Computed values

## Al2O3 on GaN(0001), N atom (bonded to 3 Ga at 1.85 Å; 2.1 Å from the defect's centre; 3.5 Å into the GaN from the interface at the N face (000-1) of GaN) at a Ga vacancy (charge -2; spin moment 1 μB; 4.2 Å into the GaN from the interface at the N face (000-1) of GaN) in a stack
HSE06 ΔSCF results
remark: atoms' shifts narrowly missed their lab check; one small model of the interface; the glass has partly ordered; the mean of any spin-split line
N 1s CLS vs. the mean BE in the defect-free GaN interior: -2.18 eV

## LaF3 (0001) surface, reaction La* + F* + CF3COOH(g) → La(CF3COO)* + HF(g) at a top La atom (originally bonded to 9 F), 1.33 nm² supercell
ωB97M-V//r2SCAN+rVV10 results
remark: not checked against measurements
ΔE_uptake of the ligand: -0.33 eV

## beta-Si3N4, (P_Si + Hf_Si) complex, global-minimum configuration found for each charge state
DFT-HSE06 results
remark: not checked against measurements
relaxation volume of the defect with charge +1, electron chemical potential at the VBM: 8.8 Å³
V_rel (q = +1, EF = CBM): 11.0 Å³
dE_f/dε_∥ ((001) biaxial strain, tension positive, charge state +1, EF = E_VBM): -198 meV/%
dE_f/dε for uniaxial stress ∥ [100] (ε > 0 in tension, q = +1, EF = E_VBM, min. over orientations): -148 meV/%
max. dE_f/dε over orientations (uniaxial stress ∥ [100], tensile ε > 0, q = +1, EF = E_VBM): -9 meV/%

## HfSiO4 in I4_1/amd, tetragonal, (P_Si + B_Si) complex, charge +1, spin 1/2, about Cs symmetry, nucleus: P with 4 O at 1.54 Å, part of the defect, 5.03 Å from the atom with the most spin
r2SCAN on HSE06 geometries results
spin-up minus spin-down electron count in the atom's Voronoi cell: 0.000 electrons